Simulation summary

Hf$_{0.5}$Zr$_{0.5}$O$_2$:Be (Pca2₁, 3.12% cation-site substitution, 1.56% of O sites vacant for charge balance), in-plane lattice fixed to the polar phase's (001) plane at -2% biaxial strain, most stable orientation of this phase, one Zr$_{16}$Hf$_{15}$BeO$_{63}$ special quasirandom structure; r2SCAN (remark: not checked against measurements); pseudocubic short-axis length 4.948 Å; intermediate-length cell edge in the pseudocubic setting 5.156 Å; maximum pseudocubic lattice parameter 5.285 Å
Y:HfO$_2$ in the antipolar Pbca phase, 6.25 cation% Y, with compensating V_O on 1.56% of O sites, in-plane lattice fixed to the polar phase's (111) plane at +1% biaxial strain, most stable orientation of this phase, one Hf$_{30}$Y$_2$O$_{63}$ special quasirandom structure; r2SCAN (remark: not checked against measurements); pseudocubic short-axis length 5.077 Å; intermediate-length cell edge in the pseudocubic setting 5.103 Å; maximum pseudocubic lattice parameter 5.258 Å